DFT results

(2×2)-O_hcp/Ru(0001) at θ_O = 0.25, surface Ru atom (bonded to 9 Ru, and to N of the adsorbate; 1.1 Å below the adsorbate-free surface's top heavy atom) beside intact adsorbed NMe3, surface coverage 0.99 nm⁻² by RPBE ΔSCF on r2SCAN+rVV10 geometries (remark: its lab check passed, but had no case like this) -> Ru 3d5/2 BE (vs. E$_F$, one-point calibration to experiment) 279.64 eV, ΔE$_B$(Ru 3d5/2) relative to the substrate line -0.36 eV